Simulation summary

| compound | system | theory | remark | separation between the gold atom and each of its 3 nearest germanium atoms [Å] | 4th shortest Au–Ge interatomic distance [Å] |
|---|---|---|---|---|---|
| diamond-cubic germanium | substitutional Au impurity (Au(Ge)), net charge -1 e | DFT-r2SCAN | rough, as its electronic state depends on the k-points | 2.44 | 2.47 |
| zinc-blende GeSi | substitutional Au impurity at the Si site (Au(Si)), ordered model, q = -1 | DFT-r2SCAN | rough, as its electronic state depends on the k-points | 2.45 | 2.47 |